First-principles data

Within B2GP-PLYP-D3(BJ)//ωB97X-D3(BJ), the gas-phase electron-impact dissociative ionization e + ZnCl$_2$(C$_2$H$_4$) → ZnCl$_2$⁺ + C$_2$H$_4$ + 2e (remark: not checked against measurements) is found to have a thermochemical reaction threshold ΔE(0 K) of 12.03 eV. Acetic acid adsorbed on TiN(111), with a full layer of O in the places of the next N, and H on one O in three (0.93 nm² cell, gas at 10 Pa) was studied in transition-state theory on r²SCAN+rVV10 (remark: not checked against measurements), where its log10 of the equilibrium fractional coverage of the molecular (non-dissociated) precursor state at 250 °C, ignoring its reactions equals -4.1. gaseous ZnMe(OEt)⁺ (doublet, cation of: ethoxo(methyl)zinc) was studied in ωB97X-D3(BJ), where its zero-point vibrational energy (ZPVE) equals 2.795 eV. (001)-oriented polar orthorhombic Hf$_{0.5}$Zr$_{0.5}$O$_2$ (space group Pca2_1) between short-circuited (0001)-oriented ruthenium electrodes (8 cation layers, ordered alloy, hcp Ru strained to match the film, abrupt interfaces, single domain, polarization referenced to cubic fluorite) was studied in r²SCAN+rVV10 (remark: not checked against measurements; the electrode is strained by up to 5.9%), where its zero-field P$_z$ of the mid-film structure (cubic fluorite reference) equals 58.6 μC cm⁻², its electric displacement at the centre of the film equals 59.2 μC cm⁻² and its out-of-plane lattice strain in the center of the film relative to bulk under the same in-plane strain equals -0.2 %.